{"formula": "NaYPb2O6", "sg": "P4/mmm", "case": "at 4 GPa", "xc": "optB88-vdW", "remark": "doubtful", "mean density of states in a window of roughly ±0.2 eV centred on E_F [states/eV per atom]": 0.057}
{"formula": "Se2Ti", "case": "two-dimensional (2D) nanosheet, -1% biaxial strain in its plane", "xc": "r²SCAN", "mean density of states in a window of roughly ±0.2 eV centred on E_F [states/eV per atom]": 0.209, "strain energy [meV per atom]": 3.023, "average in-plane stress (tensile positive) [N/m]": -0.884}
{"formula": "orthorhombic NbSbSe4", "sg": "Cmmm", "xc": "r²SCAN", "mean density of states in a window of roughly ±0.2 eV centred on E_F [states/eV per atom]": 0.295}
{"formula": "CoNiB2", "sg": "P21/m", "xc": "GGA-PBE", "mean density of states in a window of roughly ±0.2 eV centred on E_F [states/eV per atom]": 0.466}
{"formula": "tetragonal Co2NiSi6", "sg": "I4/mmm", "xc": "revPBE", "mean density of states in a window of roughly ±0.2 eV centred on E_F [states/eV per atom]": 0.263}
{"formula": "cubic AgLiPd2", "sg": "Fm-3m", "xc": "r²SCAN", "remark": "doubtful", "mean density of states in a window of roughly ±0.2 eV centred on E_F [states/eV per atom]": 0.285}
{"formula": "orthorhombic Fe2NiPt", "sg": "Cmmm", "case": "-2% biaxial strain in the (010) plane", "xc": "GGA-PBEsol", "mean density of states in a window of roughly ±0.2 eV centred on E_F [states/eV per atom]": 0.649, "spin polarisation in the vicinity of the Fermi level [%]": -32.09, "maximum spin magnetic moment on a single atom [μB]": 2.633, "strain energy [meV per atom]": 12.32, "direction-averaged in-plane stress σ_ip (positive for tension) [GPa]": -8.013}
{"formula": "orthorhombic ordered TiSe0.5S0.5", "sg": "Pmc2_1", "xc": "GGA-PBEsol", "mean density of states in a window of roughly ±0.2 eV centred on E_F [states/eV per atom]": 0.529}